With DD-PBE0, we obtain for ordered AgAl0.5Ga0.5O2 in P-6m2 ((2,2) superlattice) a computed band gap of 2.34 eV.
With GGA-PBEsol, we obtain for YAl2InO6 in R-3 a shear modulus (Hill average) of 77.15 GPa, a Young's modulus (Hill average) of 198.3 GPa, an elastic constant C11 of 318.0 GPa, an elastic constant C12 of 115.2 GPa and an elastic constant C13 of 73.55 GPa.
With B3PW91, we obtain for ordered Cs0.5Rb1.5Se in P-4m2 a computed band gap of 3.00 eV.
Calculations on double perovskite Ba2ScNbO6 with N12 yield a volume of 13.6 Å³ per atom.